Ba6As2SeS [P21/c] by r2SCAN+rVV10 shifted to the HSE06 gap → index of refraction at 3° to the a-axis for a wavelength of 589 nm 3.14, refractive index along the b axis at 589 nm 3.13, index of refraction at 589 nm almost perpendicular to the ab-plane 3.19
Ca3BiN [P63/mmc] by r2SCAN shifted to the HSE06 gap+SOC → refractive index perpendicular to the c axis at 589 nm 3.61, c-axis refractive index at 589 nm 3.35
NaTlSr2Br6 [R3] by r2SCAN+rVV10 shifted to the HSE06 gap → refractive index perpendicular to the c axis at 589 nm 1.83, c-axis refractive index at 589 nm 1.81
ScGaO3 [R-3] by r2SCAN shifted to the HSE06 gap → refractive index perpendicular to the c axis at 589 nm 2.01, c-axis refractive index at 589 nm 1.96
TlPbSeI [R3m] by r2SCAN+rVV10 shifted to the HSE06 gap → refractive index perpendicular to the c axis at 589 nm 3.43, c-axis refractive index at 589 nm 3.81
CaBiO3 [R3] by r2SCAN shifted to the HSE06 gap → refractive index perpendicular to the c axis at 589 nm 2.26, c-axis refractive index at 589 nm 2.20
BiNbO4 [C2] by r2SCAN shifted to the HSE06 gap+SOC → refractive index along the b axis at 589 nm 2.21, index of refraction at 589 nm for light polarized 25° from the c-axis 2.23, index of refraction at 46° to the a-axis for a wavelength of 589 nm 2.54
calcium metavanadate [C2/m] by r2SCAN shifted to the HSE06 gap → refractive index along the b axis at 589 nm 2.00, c-axis refractive index at 589 nm 2.02, refractive index at 589 nm normal to the bc plane 2.12